Calculations on rhombohedral Ca3S5Sc2 (R-3m) with r2SCAN, from the optical spectrum yield a ħω_p (Drude) of 3.43 eV. With DFT (r2SCAN), we obtain for tetragonal Cs2Cu5LiSe6 (P4_2/nnm) an incompressibility of 51 GPa. Calculations on ScSbO4 (I-4m2) with PBEsol, Reuss's bound at 300 K yield a PBEsol Reuss bulk modulus KR at 300 K of 148.7 GPa. With hybrid DFT (HSE06), we obtain for monoclinic RbSiTe4TlZn (C2/c) a net spin moment of 0.00 Bohr magnetons per atom. Calculations on trigonal MgN3Ti2 (P-3m1) with DFT (r2SCAN) yield a rigidity modulus of 184 GPa and an E-modulus of 440 GPa. Calculations on the (110) facet of orthorhombic GeIn2S (Pna2_1) with DFT (r2SCAN) yield an E_surf of 0.47 J m-2. Calculations on trigonal N3YZr2 (P-3m1) (spin-orbit: if heavy) with isotropic Eliashberg theory in r2SCAN yield a Tc (isotropic Migdal–Eliashberg) of 6.2 K. Calculations on the (110) surface of MnAl2CrN4 (I-4) with DFT (r2SCAN) yield a work function Φ of 4.01 eV. Calculations on cubic LaO6Y3 (Ia-3) (temperature: 300, mass of: Y, mass: 138.9) with Boltzmann equation in r2SCAN, with Y's mass set to 138.9 yield a directionally averaged κL at 300 K from the r2SCAN phonon BTE with one element's mass altered of 7.59 W m-1 K-1, a lattice thermal conductivity along the most conductive direction at 300 K (BTE, r2SCAN, atomic mass of one element changed) of 7.59 W m-1 K-1, a r2SCAN BTE phonon thermal conductivity κph in the direction of poorest heat conduction at 300 K, with one element assigned a different mass of 7.59 W m-1 K-1, a lattice thermal conductivity anisotropy κ_max/κ_min at 300 K with one element's mass changed (BTE, r2SCAN) of 1.00, a mean phonon thermal conductivity of the isotopically pure crystal at 300 K from the Boltzmann transport equation in r2SCAN, with the mass of one element altered of 7.61 W m-1 K-1 and an average phonon linewidth-to-frequency ratio at 300 K from the r2SCAN Boltzmann transport equation with the mass of one element modified of 1.90 %. With G0W0 from r2SCAN, we obtain for rhombohedral AgNbO3 (R3c) a calculated Eg,dir − Eg (G0W0, no excitonic effects) of 0.04 eV. With DFT (r2SCAN), we obtain for tetragonal B2Fe2Y (I4/mmm) a calculated bandgap of 0.00 eV. With hybrid DFT (HSE06), we obtain for orthorhombic CrLu2O12Th3 (Cmme) a calculated direct band gap of 3.57 eV. With r2SCAN+rVV10, we obtain for cubic Cl6In2Si (Fm-3m) a net spin moment of 0.00 Bohr magnetons per atom. With r2SCAN+rVV10, we obtain for trigonal B2S4W (P3m1) a net spin moment of 0.00 Bohr magnetons per atom. With PBE0, we obtain for cubic BeCl2 (Pa-3) a calculated direct band gap of 8.75 eV, a density ρ of 1.83 g/cm^3 and a decomposition energy ΔEd (compound minus competing phases) of 22 meV per atom. As measured, BeCl2 (α) has a density of 1.9 g/cm³. With r2SCAN+rVV10, we obtain for Pb4AsP3 (P-3) an average volume per atom of 29.2 A^3/atom. Calculations on the (211) surface of K2Tl2Al3Si3O12Cl (P23) with DFT (r2SCAN) (remark: perhaps lowered by a distortion) yield an E_surf of 0.95 J m-2. Calculations on K4Tl4Al6Si6O24ClF (P23) (temperature: 300) with Boltzmann equation in PET-MAD, on a structure that the potential relaxed and DFT didn't yield an average κL at 300 K (MLIP, BTE) of 1.06 W m-1 K-1, a maximum directional lattice thermal conductivity κ_lat at T = 300 K (BTE with MLIP force constants) of 1.06 W m-1 K-1, a lowest principal lattice thermal conductivity (LTC) at 300 K from a phonon BTE calculation with a machine learning potential (MLP) of 1.06 W m-1 K-1, a MLIP-BTE average κ_lat at 300 K with no isotope scattering of 1.06 W m-1 K-1, an average phonon linewidth as a percentage of frequency at 300 K from a BTE calculation with a machine learning potential (MLP) of 4.73 % and a relative weight of the Wigner coherence term in κ_lat at 300 K (BTE with an ML interatomic potential) of 57.22 %. With DFT (r2SCAN), we obtain for Hf5Si3 (P63/mcm) a net spin moment of 0.00 Bohr magnetons per atom. Calculations on rhombohedral Ac2S3 (R-3c) with DFT (r2SCAN) yield a density ρ of 5.56 g/cm^3, a decomposition energy ΔEd (compound minus competing phases) of 71 meV per atom and a cohesive energy per atom of 5.64 eV per atom. In the lab, Ac2S3 (bcc, I-43d) shows a density of 6.75 g/cm³. Calculations on orthorhombic O6RuTiY (Pmn2_1) with DFT (r2SCAN) yield an average volume per atom of 11.4 A^3/atom. With B3LYP, we obtain for BaAu2O4 (I41/a) a calculated bandgap of 3.34 eV. Calculations on tetragonal Au3CuSi2Te8Zn2 (P-4) with DFT (r2SCAN) yield a phonon MFP at 50% of cumulative κL at 300 K from the Boltzmann transport equation with r2SCAN of 4.1 nm, an average lattice thermal conductivity κL at 300 K without isotope scattering (Boltzmann transport equation, r2SCAN) of 0.36 W m-1 K-1 and a relative weight of four-phonon processes in the scattering of heat-conducting phonons at 300 K (r2SCAN Boltzmann transport) of 24.5 %. With ensemble Monte Carlo (on r2SCAN's valleys corrected by HSE06), we obtain for monoclinic AsIn5Se6 (C2) (bands: hse06, direction: fastest, kelvin: 300, field: 20, length: 50) a peak drift velocity vp of electrons of 1.50 10⁷ cm/s, a field strength at which the electron drift velocity rises to 90% of its maximum of 18 kV/cm, an electric field at peak electron drift velocity of 23 kV/cm, a drop in electron drift velocity from its peak to its value at twice the peak field of 34 %, an electron drift velocity at 20 kV/cm of 1.46 10⁷ cm/s and an average energy per electron in an electric field of 20 kV/cm of 0.234 eV. With DFT (r2SCAN), we obtain for orthorhombic Cs2CuNbTe4 (Fddd) a rigidity modulus of 6 GPa and an E-modulus of 15 GPa. With the bands' velocities (r2SCAN, with PBEsol's spin-orbit correction), we obtain for orthorhombic MoTa (Imma) a ħω_p (r2SCAN, incl. any SOC correction) of 6.52 eV. With r2SCAN+rVV10, we obtain for monoclinic BiS3SbSe (C2/m) a rigidity modulus of 16 GPa and an E-modulus of 41 GPa. Calculations on hexagonal BCoTi (P-62m) with DFT (r2SCAN) yield a rigidity modulus of 179.2 GPa and an E-modulus of 434 GPa. With hybrid DFT (HSE06), we obtain for Ca4SnTe5 (C2/m) a calculated bandgap of 2.21 eV. With HSE06+D3, we obtain for rhombohedral Bi2F4O (R-3m) an average volume per atom of 16.1 A^3/atom. Calculations on monoclinic B2FeO12P3 (C2) (temperature: 300) with Boltzmann equation in PET-OMat, on a structure that the potential relaxed and DFT didn't yield an average κL at 300 K (MLIP, BTE) of 4.49 W m-1 K-1, a maximum directional lattice thermal conductivity κ_lat at T = 300 K (BTE with MLIP force constants) of 6.89 W m-1 K-1, a lowest principal lattice thermal conductivity (LTC) at 300 K from a phonon BTE calculation with a machine learning potential (MLP) of 2.81 W m-1 K-1, a κL,max/κL,min at 300 K (MLIP, BTE) of 2.45, a MLIP-BTE average κ_lat at 300 K with no isotope scattering of 4.50 W m-1 K-1 and an average phonon linewidth as a percentage of frequency at 300 K from a BTE calculation with a machine learning potential (MLP) of 2.21 %. With DFT (r2SCAN), we obtain for pyrochlore Lu2O7Ti2 an average volume per atom of 11.4 A^3/atom.